We ran DFT-r2SCAN on tetragonal Mg3Pd2Au (P4/mmm, No. 123) and found that its calculated energy gap including spin-orbit interaction is 0.00 eV.
We ran r²SCAN+rVV10 shifted to the HSE06 gap on tetragonal Ba8AgAs5 (I-4, No. 82) and found that its calculated onset energy in excess of the band gap Eg is 0.02 eV, its direct-transition absorption onset at α = 10 × 10⁴ cm⁻¹ is 1.55 eV, its optical absorption coefficient for vertical transitions at a wavelength of 589 nm is 39 per μm and its ideal solar cell efficiency for a 0.5 μm thick absorber with direct absorption only is 31.2 %.
We ran r²SCAN+U shifted to the HSE06 gap on Fe3(AsO4)2(O2)4 (P1) and found that its refractive index extrapolated to infinite wavelength is 1.79, its clamped-ion dielectric permittivity ε(∞) is 3.22, its n at 589 nm is 1.85, its zero-frequency electronic birefringence Δn(0) is 0.058, its birefringence Δn at 589 nm is 0.075 and its Abbe value is 16.
We ran r²SCAN + spin-orbit coupling on cubic BaCaZrSnO6 (F-43m, No. 216) and found that its spin-orbit splitting energy Δ0 of the valence band is 0.018 eV, its magnitude of the valence-band spin splitting is 0.00 meV and its SOC-induced conduction-band spin splitting is 0.00 meV.